Simulation summary

Task: estimate the r2SCAN meta-GGA result for Ru on Ta's site in amorphous Ta50C25N25 (mean over sites) (remark: not checked against measurements; a learned potential made the glass; some hops end in hardly any well; sites were chosen for an easy hop of the host's atom).
Answer: Em into a neighbouring V_Ta 0.82 eV and relative activation energy for vacancy hopping vs Ta (barrier difference less binding) 0.12 eV

Q: What does r2SCAN meta-GGA give for Ta-site Al in amorphous Ta50C25N25 (average over sites) (remark: not checked against measurements; a learned potential made the glass; some hops end in hardly any well; only 2 sites gave a value; sites were chosen for an easy hop of the host's atom)?
A: The Em into a neighbouring V_Ta is 0.16 eV and the relative activation energy for vacancy hopping vs Ta (barrier difference less binding) is -1.57 eV.

Q: What does RPBE on r2SCAN geometries give for Au on Ta's site in amorphous TaC (mean over sites) (remark: not checked against measurements; a learned potential made the glass; some hops end in hardly any well; other atoms move most in some hops; some hops don't start from their lowest state; sites were chosen for an easy hop of the host's atom)?
A: The Em into a neighbouring V_Ta is 0.29 eV.

Q: What does RPBE on r2SCAN geometries give for Ta-site Au in amorphous Ta2N (average over sites) (remark: not checked against measurements; a learned potential made the glass; only 2 sites gave a value; sites were chosen for an easy hop of the host's atom)?
A: The Em into a neighbouring V_Ta is 0.21 eV.